cubic double perovskite Sr2CrTaO6 by r2SCAN => saturation magnetisation μ_0M_s 0.00 T